DFT results

[ωB97M-V//PBE0-D3(BJ)] gas-phase reaction Bi(OtBu)3 + NH3 → Bi(NH2)(OtBu)2 + tBuOH (remark: not checked against measurements): reaction enthalpy at 298 K = 36.3 kJ/mol, Gibbs energy of reaction at 298 K and 1 bar = 24 kJ/mol, Gibbs energy of reaction at 500 K and 1 bar = 13 kJ/mol, Gibbs energy of reaction at 700 K and 1 bar = 1 kJ/mol
[r2SCAN-D4//ωB97X-D3(BJ)] MoOCl₄ + SiH(CH₃)₃ → MoH(O)Cl₃ + SiCl(CH₃)₃ (gas-phase ligand exchange) (remark: not checked against measurements): reaction enthalpy at 298 K = -48.0 kJ/mol
[CCSD(T)//ωB97X-D3(BJ)] protonolysis reaction TiCl₄(g) + HCOOH(g) → Ti(HCOO)Cl₃(g) + HCl(g) (remark: the same calculation in ωB97M-V missed its lab check on transition metals' reaction enthalpies): reaction enthalpy at 298 K = 16.0 kJ/mol
[CCSD(T)//ωB97X-D3(BJ)] the gas-phase ligand exchange TaI5 + AlH3 → TaHI4 + AlH2I (remark: not checked against measurements): reaction enthalpy at 298 K = -50.1 kJ/mol
[CCSD(T)//PBE0-D3(BJ)] gas-phase reaction MoOF4 + H2 → Mo(O)HF3 + HF (remark: not checked against measurements): reaction enthalpy at 298 K = 93.7 kJ/mol
[r2SCAN-D4//ωB97X-D3(BJ)] gas-phase ligand exchange MoH2Cp2 + AlCl3 → MoH2CpCl + AlCpCl2 (remark: not checked against measurements): reaction enthalpy at 298 K = 167.2 kJ/mol
[PBE0-D3(BJ)] gas-phase reaction Zr(OiPr)4 + NH3 → Zr(NH2)(OiPr)3 + iPrOH (remark: not checked against measurements): reaction enthalpy at 298 K = 78.1 kJ/mol, reaction entropy at 298 K and 1 bar = 33 J/(mol K)
[ωB97M-V//PBE0-D3(BJ)] gas-phase reaction Hhfac → hfac + H, Hhfac: hexafluoroacetylacetone (enol), hfac: hexafluoroacetylacetonate (remark: not checked against measurements): reaction enthalpy at 298 K = 414.7 kJ/mol
[PW6B95-D3(BJ)//ωB97X-D3(BJ)] GeH₄ + SiH₂Cl₂ → GeH₃Cl + SiH₃Cl (gas-phase ligand exchange) (remark: not checked against measurements): reaction enthalpy at 298 K = 27.2 kJ/mol
[PBE0-D3(BJ)] gas-phase reaction BCl2(NHtBu) → BCl2(NH2) + Me2C=CH2 (remark: not checked against measurements): reaction enthalpy at 298 K = 68.9 kJ/mol, reaction entropy at 298 K and 1 bar = 180 J/(mol K)
[rev-vdW-DF2//PBE0-D3(BJ)] the gas-phase reaction Ta((CH3)3CN)(N(CH3)2)3 → TaH((CH3)3CN)(N(CH3)2)2 + CH3NCH2 (remark: not checked against measurements): reaction enthalpy at 298 K = 175.0 kJ/mol
[r2SCAN+rVV10//PBE0-D3(BJ)] gas-phase reaction AlH3 → AlH2 + H (remark: not checked against measurements): reaction enthalpy at 298 K = 336.3 kJ/mol
[ωB97M-V//PBE0-D3(BJ)] the gas-phase reaction Ge(OMe)4 + HF → GeF(OMe)3 + MeOH (remark: not checked against measurements): reaction enthalpy at 298 K = -25.9 kJ/mol, Gibbs energy of reaction at 298 K and 1 bar = -33 kJ/mol, Gibbs energy of reaction at 500 K and 1 bar = -40 kJ/mol, Gibbs energy of reaction at 700 K and 1 bar = -46 kJ/mol
[PBE0-D3(BJ)//ωB97X-D3(BJ)] gas-phase silylation Nb((CH3)3CN)(N(CH3)2)3 + Si2H6 → Nb((CH3)3CN)(N(CH3)2)2(SiH3) + SiH3N(CH3)2 (remark: not checked against measurements): reaction enthalpy at 298 K = 24.6 kJ/mol
[CCSD(T)//PBE0-D3(BJ)] gas-phase reaction Sn(iPr)(NMe2)3 + H2O → Sn(iPr)(NMe2)2(OH) + HNMe2 (remark: not checked against measurements): reaction enthalpy at 298 K = -23.0 kJ/mol
[ωB97M-V//PBE0-D3(BJ)] gas-phase reaction BH2OCH(CH2N(CH3)2)(CH3) → CH3N(CH3)CH2CHCH2 + BH2OH (remark: not checked against measurements): reaction enthalpy at 298 K = 113.3 kJ/mol
[r2SCAN+rVV10//PBE0-D3(BJ)] gas-phase reaction CH3NCO → CH3N + CO (remark: not checked against measurements): reaction enthalpy at 298 K = 329.8 kJ/mol
[r2SCAN-D4//PBE0-D3(BJ)] gas-phase reaction AlH2(nPr) → AlH + C3H8 (remark: not checked against measurements): reaction enthalpy at 298 K = 123.6 kJ/mol
[CCSD(T)//ωB97X-D3(BJ)] RuF₅ + AlCl₃ → RuClF₄ + AlCl₂F (gas-phase ligand exchange) (remark: not checked against measurements): reaction enthalpy at 298 K = -97.4 kJ/mol
[r2SCAN+rVV10//PBE0-D3(BJ)] gas-phase reaction CH3CH(CH3)NCHCHNH → CH3CHCH2 + NHCHCHNH (remark: not checked against measurements): reaction enthalpy at 298 K = 102.6 kJ/mol
[r2SCAN-D4//ωB97X-D3(BJ)] gas-phase abstraction Ir(acac)(CO)2 + OH → Ir(CH3C(O)CHC(CH2)O)(CO)2 + H2O, acac: acetylacetonate (remark: the same calculation in ωB97M-V missed its lab check on transition metals' reaction enthalpies): reaction enthalpy at 298 K = -107.8 kJ/mol
[r2SCAN-D4//ωB97X-D3(BJ)] bimolecular gas-phase insertion step SiCl₂ + SiH₂Cl₂ → SiH₂ClSiCl₃: reaction enthalpy at 298 K = -150.4 kJ/mol
[PBE0-D3(BJ)] gas-phase reaction SnH3(CF3) → SnH2 + CHF3 (remark: not checked against measurements): reaction enthalpy at 298 K = 41.0 kJ/mol, reaction entropy at 298 K and 1 bar = 149 J/(mol K)
[ωB97M(2)//PBE0-D3(BJ)] gas-phase reaction Al(CH3O)Cl2 → AlCl2 + CH3O (remark: not checked against measurements): reaction enthalpy at 298 K = 469.2 kJ/mol